First-principles data

The (101) facet of CaAl2O4 (P21/m) was studied in r2SCAN meta-GGA, where its surface energy equals 1.22 J/m².